DFT results

Ti<sub>3</sub>MoCo<sub>2</sub>SiGe<sub>2</sub> (space group Pm) by r2SCAN+rVV10 (remark: doubtful: the cell and its end members may not have kept one structure) => energy of mixing from Ti3MoCo2Si3 and Ti3MoCo2Ge3 in the Amm2 structure 12.62 meV/atom